aqueous cleavage of the Ge-Ge bond of GeH2(GeH3)-GeH3 (a cluster model of germanium) by water (helped by F⁻), 3 additional explicit water molecules, 1 M etchant, direct pathway without adduct formation by ωB97M-V/C-PCM//B3LYP-D4 (remark: this method missed its lab check; the change with temperature is unreliable; ωB97M-V's barriers for Ge and SiGe are far above those from measured etch rates) -> base-10 logarithm of the per-bond Eyring rate in s⁻¹ at 80 °C and an etchant concentration of 1 mol L⁻¹ -11.4